Calculated properties

Within r2SCAN meta-GGA, a Ga atom (bonded to 4 O; 3.22 Å from the defect) at an O vacancy (charge +2; the missing O was bonded to 2 Ga and 1 Zn; nearest metals Zn at 2.6 Å, Ga at 3.0 Å, Zn at 3.1 Å, Ga at 3.1 Å and In at 3.1 Å) in amorphous In-Ga-Zn oxide (In:Ga:Zn = 1:1:4) (remark: such values missed their lab check; a learned potential made the glass; includes a lasting rearrangement of the glass; the sign means little, as η is near 1) is found to have a gallium-71 quadrupolar coupling C_Q of -10.4 MHz and an asymmetry parameter η of the electric field gradient tensor of 0.98.